Q: What does DFT-HSE06 give for BaRhAsO6 (P312)?
A: The net magnetization is 0.22 μB/atom.